{"compound": "m-hafnia", "system": "Mg(Hf)–N(O) complex, S = 1/2 center of charge +2 and roughly C1 symmetry, on the O site coordinated by 3 Hf at 2.08 Å on average", "method": "DD-PBE0 on HSE06 geometries", "total hafnium spin population [electrons]": 0.05, "total magnesium spin population [electrons]": 0.02, "total nitrogen spin population [electrons]": 0.56, "total oxygen spin population [electrons]": 0.37}